Calculated properties

| crystal | symmetry | case | functional | DOS within ~0.4 eV of EF [states/eV per atom] |
|---|---|---|---|---|
| CuAl7 | Fm-3m | neutral Al vacancy (next to 10 Al and 2 Cu), 64-atom cell | r2SCAN+D3(BJ)-ATM | 0.365 |